Calculated properties

Q: What does r²SCAN give for LaCo4Ga (P-6m2, No. 187)?
A: The σ_abs/V for a small spherical nanoparticle in water at λ = 400–700 nm is 18 μm²/μm³ and the σ_abs/V for a small spherical nanoparticle in water at λ = 700–1350 nm is 4.9 μm²/μm³.

Q: What does r²SCAN shifted to the HSE06 gap give for Rb3AcNb2O8 (P-3m1, No. 164)?
A: The photon energy hν at the 1 per micron onset of direct absorption is 6.04 eV, the calculated excess of the optical onset over the energy gap is 0.31 eV, the photon energy hν at the 10 per micron onset of direct absorption is 6.39 eV, the direct optical absorption coefficient α at λ = 589 nm is 0.00 per μm and the ideal solar cell efficiency for a 0.5 μm thick absorber with direct absorption only is 0.0 %.

Q: What does r²SCAN give for Co5Ir4 (I4/mmm, No. 139)?
A: The volume is 12.6 Å³/atom.

Q: What does r²SCAN give for Ta6W2Mo (C2/m, No. 12)?
A: The ρλ product along the least favorable axis is 10.4 ×10⁻¹⁶ Ω m².

Task: estimate the r²SCAN result for Ca2CePuN4 (P2/m).
Answer: electron DOS mass mde 5.1 m₀, Nc at 300 K 2.9e+20 cm^-3, energy offset of the next same-spin conduction band 0.00 eV, energy offset to the CBM of the other spin channel 0.26 eV, hole mass 1.0 m₀ and DOS effective mass m*_DOS (holes) 0.70 m₀

Q: What does r²SCAN give for kyawthuite (BiSbO4) (C2/c, No. 15)?
A: The electron effective mass is 0.75 m₀.

Task: estimate the r²SCAN result for RhPdPtSn (F-43m, No. 216).
Answer: real part of the dielectric constant at a wavelength of 633 nm -0.77 and Im(ε) at 633 nm 20

Q: What does r²SCAN give for La2W2N5 (P4/mmm, No. 123)?
A: The modulus of elasticity in shear is 115 GPa, the Young's modulus is 292 GPa, the Poisson coefficient is 0.27, the crystallographic density Dx is 9.71 g cm⁻³, the inverse volume compressibility is 202 GPa and the elastic anisotropy (universal index) is 0.66.

Task: estimate the r²SCAN result for Na3MoO3F3 (R3).
Answer: mean Bader effective charge QB of Na 0.90 e, mean Bader effective charge QB of Mo 2.86 e, mean Bader effective charge QB of O -1.05 e and mean Bader effective charge QB of F -0.81 e

Q: What does r²SCAN give for Sr2NiSn2 (C2/m, No. 12)?
A: The volume is 28.0 Å³/atom.

Q: What does r²SCAN+rVV10 give for Cs6HI3Cl2 (C2/m, No. 12)?
A: The mean atoms-in-molecules (AIM) basin volume for Cs is 41.8 Å3, the mean atoms-in-molecules (AIM) basin volume for H is 25.3 Å3, the mean atoms-in-molecules (AIM) basin volume for I is 61.9 Å3 and the mean atoms-in-molecules (AIM) basin volume for Cl is 40.2 Å3.

Q: What does r²SCAN+rVV10 give for Np2ZrS6 (C2/m, No. 12)?
A: The Np 6d electron count per atom (filled states) is 2.3, the Np 5f electron count per atom (filled states) is 3.9, the Np 5f-band center vs. VBM (occupied states) is -0.75 eV, the Zr 4d electron count per atom (filled states) is 2.5, the S 3p electron count per atom (filled states) is 4.5 and the S 3p-band center vs. VBM (occupied states) is -2.24 eV.